DFT results

Co2Ga2Ge (P-3m1)
functional: the RPA on formation and cohesion (on r2SCAN's orbitals)
RPA cohesive energy: 3.78 eV atom⁻¹

orthorhombic B1 Co2 Fe1 (Pnma)
functional: the RPA on formation and cohesion (on r2SCAN's orbitals)
RPA cohesive energy: 4.74 eV atom⁻¹

trigonal N1 Ti6 (P-31m)
functional: the RPA on formation and cohesion (on r2SCAN's orbitals)
RPA cohesive energy: 5.17 eV atom⁻¹

ZrTi2O (Cmmm)
functional: the RPA on formation and cohesion (on r2SCAN's orbitals)
RPA cohesive energy: 5.90 eV atom⁻¹